DFT results

We ran MACE-MPA-0 (machine-learned potential) on Pb2HfSnO6 [I4mm] (remark: without LO-TO splitting) and found that its highest-frequency Γ mode without LO–TO splitting is 738 1/cm.

When Mn2IrCoGe2 [P-6m2] is calculated with r²SCAN, the magnetic moment per atom is 1.4 μB per atom.

We ran GGA-PBEsol on CoRh [P-6m2] and found that its magnetic moment per atom is 1.2 μB per atom.

When Pd3Nb2Se8 [Pbam] ((010) biaxial strain, ε = -3.6%) is calculated with PBE+rVV10L, the computed minimum direct energy gap is 0.182 eV.

When ZrSnSe4 [P2/m] ((100) biaxial strain, ε = -3%) is calculated with DFT-LDA (remark: doubtful: the k-mesh, or the interpolation on it, may be too coarse), the DOS near EF (about ±0.2 eV) is 0.249 states/eV per atom.

We ran PBE+D3(BJ) on 2H-WSe2 [P63/mmc] (+3% biaxial strain in the (0001) plane, other dimensions held) and found that its mean NN distance is 2.557 Å, its shortest bond length from Se to its first coordination sphere is 2.557 Å and its first-shell Se bond distance (max.) is 2.557 Å.

When C2Si [P3m1] (-2.4% biaxial strain in the (0001) plane) is calculated with Tersoff (force field) (remark: without LO-TO splitting), the highest-frequency Γ mode without LO–TO splitting is 1369 1/cm.

We ran SevenNet-l3i5 (machine-learned potential) on BaAl2 [Fd-3m] (lattice fixed to that of CaAl2) and found that its bulk modulus B0 is 106 GPa.

We ran CHGNet 0.3.0 (machine-learned potential) on WGe2 [I4/mmm] ((100) in-plane biaxial strain of +1%, no out-of-plane cell relaxation) (remark: without LO-TO splitting) and found that its highest-frequency Γ mode without LO–TO splitting is 198 1/cm.

When ordered HgS0.5Se0.5 [P3m1] is calculated with PET-OMAD-S (machine-learned potential), the V/N is 27 Å3/atom.

When a two-dimensional crystal of BiAsSe2Te (lattice fixed to that of BiSbSe2Te) is calculated with GGA-PBEsol (remark: doubtful), the E_vac − E_VBM is 5.7 eV.

We ran GGA-PBE on TiNb3Co4 [P4/mmm] ((001) biaxial strain, ε = -1%) and found that its magnetic moment per atom is 0.8 μB per atom.

We ran SCAN on a two-dimensional crystal of ordered GaSe0.75S0.25 (biaxial strain ε∥ = -0.5%) and found that its conduction-band effective mass is 0.30 m_e.

We ran HSE06@PBE on Zr3GeO8 [I-42m] ((001) biaxial strain, ε = +1.6%) and found that its computed VBM–CBM gap is 5.9 eV.

When TiSiC2 [P6_3mc] is calculated with LAK, the V/N is 12 Å3/atom.

We ran r²SCAN on HgV2P4O14 [P-1] and found that its highest spin moment of any atom is 1.839 μB.